| formula | symmetry | method | result |
|---|---|---|---|
| Rb2Li2ZrTe4 | Ibam | r²SCAN | high-frequency dielectric constant 4.58; frequency of the lowest-lying optical mode 31 cm⁻¹; maximum phonon frequency ω_max at Γ (with NAC) 331 cm⁻¹; maximum principal refractive index n_max 2.23; max. principal BEC of Zr 2.93 e |
| niobium oxytrifluoride (NbOF3) | Cmcm | r²SCAN | high-frequency dielectric constant 3.42 |
| Li2BeH4 | Pmn21 | r²SCAN | high-frequency dielectric constant 2.80; wavenumber of the lowest optical phonon at the Γ point 160 cm⁻¹; maximum phonon frequency ω_max at Γ (with NAC) 1801 cm⁻¹; average frequency of the IR-active modes 376 cm⁻¹ |
| SrMgSbH | P3m1 | r²SCAN | high-frequency dielectric constant 7.67; wavenumber of the lowest optical phonon at the Γ point 93 cm⁻¹; maximum phonon frequency ω_max at Γ (with NAC) 1150 cm⁻¹; average frequency of the IR-active modes 111 cm⁻¹ |
| orthorhombic Zn2(SeO3)Cl2 | - | r²SCAN | high-frequency dielectric constant 3.16 |
| brannerite-type MgV2O6 | C2/m | r²SCAN | high-frequency dielectric constant 4.67; frequency of the lowest-lying optical mode 158 cm⁻¹; maximum phonon frequency ω_max at Γ (with NAC) 1014 cm⁻¹; maximum principal refractive index n_max 2.35; max. principal BEC of V 6.54 e |
| LuAlF6 | R-3 | r²SCAN | high-frequency dielectric constant 1.98; wavenumber of the lowest optical phonon at the Γ point 84 cm⁻¹; maximum phonon frequency ω_max at Γ (with NAC) 714 cm⁻¹ |
| LaN | Cmcm | r²SCAN | high-frequency dielectric constant 8.25; wavenumber of the lowest optical phonon at the Γ point 47 cm⁻¹; maximum phonon frequency ω_max at Γ (with NAC) 532 cm⁻¹; average frequency of the IR-active modes 140 cm⁻¹ |
| ZnGeClF3 | Pmn2_1 | r²SCAN | high-frequency dielectric constant 2.63 |
| BiAlF6 | Fm-3m | r²SCAN | high-frequency dielectric constant 2.12; wavenumber of the lowest optical phonon at the Γ point -49 cm⁻¹; maximum phonon frequency ω_max at Γ (with NAC) 686 cm⁻¹ |
| Sr4Ga3Al3O12Te | P-43n | r²SCAN | high-frequency dielectric constant 2.99; wavenumber of the lowest optical phonon at the Γ point 32 cm⁻¹; maximum phonon frequency ω_max at Γ (with NAC) 926 cm⁻¹; average frequency of the IR-active modes 71 cm⁻¹ |
| Na2Ni3S4 | Fddd | r²SCAN | high-frequency dielectric constant 8.08; frequency of the lowest-lying optical mode 36 cm⁻¹; maximum phonon frequency ω_max at Γ (with NAC) 388 cm⁻¹; frequency of Na vibrating in phase with its periodic images 108 cm⁻¹ |
| TbScS3 | Pnma | r²SCAN | high-frequency dielectric constant 7.27; wavenumber of the lowest optical phonon at the Γ point 29 cm⁻¹; maximum phonon frequency ω_max at Γ (with NAC) 399 cm⁻¹; average frequency of the IR-active modes 167 cm⁻¹ |
| InGa3Se6 | P1 | r²SCAN | high-frequency dielectric constant 6.87; wavenumber of the lowest optical phonon at the Γ point 51 cm⁻¹; maximum phonon frequency ω_max at Γ (with NAC) 297 cm⁻¹ |
| magnesium pyrosulfate (MgS2O7) | P-1 | r²SCAN | high-frequency dielectric constant 2.27 |
| WMoO6 | Pc | r²SCAN | high-frequency dielectric constant 5.43; wavenumber of the lowest optical phonon at the Γ point 64 cm⁻¹; maximum phonon frequency ω_max at Γ (with NAC) 1047 cm⁻¹; max. principal BEC of Mo 9.30 e; maximum principal refractive index n_max 2.49 |